Calculations on As substituting for Se (site 2 of 5) in Cd5ZnSe5Te (P1) (1 in 10) with optB88-vdW (remark: doubtful: it includes the strain energy of another functional's geometry) yield a ΔE_sub of 1.95 eV.
With DFT (r2SCAN), we obtain for the (10-11) surface of sodium manganese trichloride (NaMnCl3) (R-3) (film 10.8 angstroms in thickness) a calculated band gap of 3.19 eV.
With DFT (PBEsol), we obtain for a Li dopant on a Zn site (LiZn) in PbCd2ZnSe4 (Cm) (1/4 substitution) (remark: doubtful) a M_tot per cell of 0.212 Bohr magnetons and a maximum local spin moment of 0.029 Bohr magnetons.
With r²SCAN+rVV10, we obtain for the (110) surface of Pb2Sn4S3Se3 (P2/m) (film 7.2 angstroms in thickness) a calculated minimum direct band gap of 0.691 eV.
With DFT (PBEsol), we obtain for the (100) surface of Ga2BAs2Sb (Imm2) (film 5.8 angstroms in thickness) a VBM depth below vacuum of 5.12 eV.
With DFT (PBEsol), we obtain for the (10-10) surface of Zr2Co3Al (P6_3/mmc) (film 4.4 angstroms in thickness) a net spin moment of 0.20 μ_B/atom.
Calculations on the (100) surface of Ag2GeSTe2 (Cmc2_1) (film 19.5 angstroms in thickness) with HSEsol yield a VBM depth below vacuum of 5.42 eV.
Calculations on a neutral Cu vacancy (VCu) in Ru2CuO6 (P4_2/mnm) (supercell of 36 atoms) with DFT (r2SCAN) yield an average outward movement of the atoms coordinating the defect site of 0.112 Å and a max. displacement of host atoms of 0.134 Å.
With hybrid DFT (HSE06), we obtain for the (11-20) surface of RbTlI2 (R3m) (film 9.8 angstroms in thickness) a surface energy γ of 0.12 J m⁻².
Calculations on the (001) surface of Sr3Zn3Ga (P-1) (14.6 Å film) with MS0 (remark: doubtful: it includes the strain energy of another functional's geometry) yield a surface energy γ of 0.72 J m⁻².
With r²SCAN+D3(BJ), we obtain for a free-standing 2D crystal of WMoS3Te (Pm) (N = 2 layers) a VBM depth below vacuum of 5.92 eV.
With SG4, we obtain for the (10-10) surface of PtCu4Ga (P-3m1) (film 3.6 angstroms in thickness) a calculated band gap of 0.00 eV.
With optB88-vdW, we obtain for LuClBr2 (C2/m) an E_f of -2.48 eV/atom.
With DFT (r2SCAN), we obtain for the neutral In self-interstitial (In_i) in Mo3InS3 (P6_3/m) (supercell of 28 atoms) a max. displacement of host atoms of 0.738 Å.
With hybrid DFT (HSE06), we obtain for a neutral Zr vacancy (VZr) in YZrSb (I4/mmm) (30-atom supercell, elemental reference states) (remark: doubtful: it includes the strain energy of another functional's geometry) a formation energy of 1.32 eV.
Calculations on the (110) surface of RhNi4Al5 (P4/mmm) (film 8.2 angstroms in thickness) with DFT (r2SCAN) yield a density of states within about 0.2 eV of the Fermi energy of 0.511 states/eV per atom.